formula & symmetry & case & theory & remark & E$_{surf}$ [J/m^2] & observed \\
\hline
Ti3Co8ZnSi4 & Pm-3m & (211) surface & r2SCAN & - & 2.56 & - \\
(102) Ni$_{3}$Pd$_{2}$Cu surface & P4/mmm & - & r2SCAN & - & 1.79 & - \\
(10-10) wurtzite AgBr surface & - & - & r2SCAN & - & 0.06 & - \\
(011) TiO$_{2}$ surface & Pnma & - & r2SCAN & - & 0.52 & TiO2 (rutile, P42/mnm): mean surface energy 2.2 J/m² (anhydrous surface) \\
Fe5B3 & I4/mcm & (112) surface & r2SCAN & - & 2.70 & - \\
Th2NiC & Cmcm & (111) surface, no spin & r2SCAN & - & 1.07 & - \\
(11-23) Cs$_{6}$O(NO$_{3}$)(N$_{3}$)$_{3}$ surface & R-3c & - & r²SCAN+rVV10 & perhaps lowered by a distortion & 0.20 & - \\
(001) Ta$_{2}$ReSi surface & P4$_{2}$/n & - & r2SCAN & - & 2.75 & - \\